DFT results

| Compound | Case | Method | Result |
|---|---|---|---|
| (Mg, Mo):HfO2, antipolar orthorhombic Pbca, Mg/(all cations) = 6.25%, Mo/(all cations) = 6.25% | fully relaxed Hf28Mg2Mo2O64 supercell, one special quasi-random structure | r2SCAN+rVV10 | Q_Bader(Mg), mean 1.78 e; Q_Bader(Hf), mean 2.73 e; Q_Bader(Mo), mean 2.86 e; Q_Bader(O), mean -1.34 e |
| Mg-doped antipolar orthorhombic Pbca Hf0.5Zr0.5O2 with 6.25% Mg on the cation sites and 3.12% charge-compensating O vacancies on the O sites | Hf15Zr15Mg2O62 SQS supercell, one configuration, matched to the polar phase's (001) plane at 0% biaxial strain, own lowest-energy orientation | r2SCAN+rVV10 | Q_Bader(Mg), mean 1.77 e; Q_Bader(Hf), mean 2.73 e; Q_Bader(Zr), mean 2.69 e; Q_Bader(O), mean -1.37 e |